DFT results

Hf3Ni3Sb4 (I-43d), (111) surface, no spin by DFT (r2SCAN) (remark: may be polar) -> specific surface energy 1.48 J/m^2
EuGd$_{2}$Se$_{4}$ (europium gadolinium selenide) (#122) by DFT (r2SCAN) -> shear modulus of elasticity 33 GPa, Young's modulus 84 GPa